DFT results

Crystal	System	Functional	Remark	Stable charge across the gap of Si [e]
near-interface Si vacancy in HfSiO4/Si(001)	on the Si side, 3.1 Å from interface 1 (HfSiO4 on the top (001) face of Si), site with 4 Si nearest neighbors	HSE	one site in one model; shallow levels aren't counted; includes a wider rearrangement of the stack; the defect moves or rebonds away from this site	0.00